DFT results

## Li3SrGaTe4 (space group P-43m)
SevenNet-0+D3(BJ) (machine-learned potential) results
remark: without LO-TO splitting
maximum zone-center phonon frequency (no LO-TO splitting): 362 cm-1